Formula  Space group  Method  Remark  Formation energy from the elements [eV/atom]
YFeAl2  Cmcm  DFT-PBEsol  -  -0.37
RhIn2  I4/mcm  MACE-MPA-0 (machine-learned potential)  -  -0.36
ScPdAg  Cmcm  DFT-r2SCAN  -  -0.62
Zn4S2SeTe  Pm  AM05  doubtful: it includes the strain energy of another functional's geometry  -0.60
Ti2CuAl3  Cmmm  PET-OMat-S (machine-learned potential)  -  -0.38
Y2BiSbS6  Pm  WC  doubtful: it includes the strain energy of another functional's geometry  -1.22
ScAuIn5  P4/mmm  r2SCAN+D3(BJ)-ATM  -  -0.28
SrLa2O2F4  I4/mmm  DFT-HSE06  -  -3.89
Ba3MgGe2  Pn-3m  PET-OMAD-S (machine-learned potential)  -  -0.30
MgZn2S3  P3m1  DFT-r2SCAN  -  -1.19
Zr2GaC MAX phase  -  DFT-HSE06  -  -0.88
ZrInAl2  I-4m2  MACE-MPA-0 (machine-learned potential)  -  -0.34
K3Na3H4F2  Cm  WC  doubtful: it includes the strain energy of another functional's geometry  -1.00
HfSH2  R-3m  r2SCAN+D3(BJ)  -  -0.99
NaLi3Be2TeS3  Cm  DFT-PBEsol  -  -1.03
La2PtNiN  P4/mmm  DFT-PBEsol  -  -0.94